DFT results

solid Li2(C11H26N3)2 (C11H26N3 has SMILES CN(C)CCN(C)CC[N-]C(C)(C)C), molecular crystal, space group P21/c, 4 formula units per primitive cell, an ordered model of a disordered crystal by rev-vdW-DF2 -> mean bridged Li–Li separation 2.444 Å, average length of the Li–N bonds 2.073 Å, closest intermolecular H···H contact 2.11 Å, closest approach of carbon and hydrogen atoms in different molecules 2.73 Å, closest intermolecular C···C contact 3.48 Å